Simulation summary

phi-Al₁₀Mn₃, iron substitutional on manganese, site fraction 1/6 | PBEsol | DOS within ~0.4 eV of EF 0.507 states/eV per atom | DOS spin polarization near EF 4.16 % | cell spin magnetic moment 4.803 Bohr magnetons | largest single-site spin moment (m_max) 1.105 Bohr magnetons
Ga₄Pt₄Ca₃ (#121), mercury substitutional on gallium, site fraction 1/12 | r2SCAN | DOS within ~0.4 eV of EF 0.338 states/eV per atom
TiNi2Cu (P4/mmm), Pt substituting for Ni, 12.5% Pt | HSE06 | DOS within ~0.4 eV of EF 0.306 states/eV per atom
IrSc₆Sb₂ (#157) | rMS-RPBEl | DOS within ~0.4 eV of EF 1.038 states/eV per atom
MoTiV₂S₈ (#25), phosphorus substitutional on sulfur (next to 2 Mo and 1 V), 12.5% P doping | rVV10 | DOS within ~0.4 eV of EF 0.460 states/eV per atom | DOS spin polarization near EF -5.32 % | cell spin magnetic moment 1.619 Bohr magnetons | largest single-site spin moment (m_max) 1.066 Bohr magnetons
PtSc₃C (#74), neutral scandium-on-platinum antisite defect, simulation box of 30 atoms | r2SCAN | DOS within ~0.4 eV of EF 0.745 states/eV per atom
ordered Zr₀.₂₅Ti₀.₇₅Zn₂ (#156), copper substitutional on zinc (site 1 of 4), site fraction 1/24 | PBEsol | DOS within ~0.4 eV of EF 0.717 states/eV per atom | DOS spin polarization near EF -9.80 % | cell spin magnetic moment 13.87 Bohr magnetons | largest single-site spin moment (m_max) 1.131 Bohr magnetons
Ti6IrPd (Pm-3), neutral Pd-on-Ti antisite, 32-atom cell | r2SCAN+SOC | DOS within ~0.4 eV of EF 1.174 states/eV per atom
double perovskite WFeBa₂O₆ (#225), aluminum substitutional on iron, site fraction 1/4 | PBEsol | DOS within ~0.4 eV of EF 0.191 states/eV per atom | DOS spin polarization near EF -96.33 % | cell spin magnetic moment 11 Bohr magnetons | largest single-site spin moment (m_max) 3.488 Bohr magnetons
Zr₃Hf₂ScN₆ (#12) | vdW-DF-cx | DOS within ~0.4 eV of EF 0.279 states/eV per atom
NiCo₄Fe₃B₄ (#35), manganese substitutional on iron (next to 4 B, 8 Co, 1 Fe and 2 Ni), site fraction 1/9 | r2SCAN | DOS within ~0.4 eV of EF 0.536 states/eV per atom | DOS spin polarization near EF -50.38 % | cell spin magnetic moment 39.03 Bohr magnetons | largest single-site spin moment (m_max) 2.912 Bohr magnetons
ZnPd₃Ca₂ (#166), strontium substitutional on calcium, site fraction 1/8 | PBEsol | DOS within ~0.4 eV of EF 0.340 states/eV per atom
CuHf₆As₂ (#157), neutral hafnium vacancy defect (11-fold site), simulation box of 27 atoms | optB86b-vdW | DOS within ~0.4 eV of EF 0.810 states/eV per atom
Ga₂In₂Au₇ (#12) | r2SCAN (remark: doubtful: it relaxed to a cell whose proportions differ from the given one's by over 8%) | DOS within ~0.4 eV of EF 0.247 states/eV per atom | G_Hill 22.68 GPa | E_Hill 62.85 GPa | Poisson's ratio (Voigt–Reuss–Hill average) 0.386 | longitudinal acoustic velocity (polycrystalline average) 3.040 km/s | aggregate shear-wave velocity VS 1.310 km/s
LaCo2BP (I4mm), neutral P-on-B antisite, 25-atom cell | PBEsol | DOS within ~0.4 eV of EF 0.677 states/eV per atom
PtCo₆Rh (#123), copper substitutional on platinum, site fraction 1/4 | PBEsol | DOS within ~0.4 eV of EF 1.256 states/eV per atom | DOS spin polarization near EF -44.68 % | cell spin magnetic moment 44.26 Bohr magnetons | largest single-site spin moment (m_max) 1.740 Bohr magnetons